Simulation summary

hexagonal antiperovskite Ba₃SbN by r2SCAN → theoretical density 5.46 g/cc, formation energy ΔEcp relative to the most competing phases -123 meV per atom, cohesive energy 3.78 eV/atom
Sr₂O(CN₂) (R3̄m) by r2SCAN → net spin moment 0.00 μB per atom